Simulation summary

Rb4AsBr3 [P21], (001) surface / r2SCAN+rVV10 / surface energy: 0.16 J/m²
Ca7 Cu1 O16 Zn8 [P2_1], (310) facet / r²SCAN / surface energy: 1.12 J/m²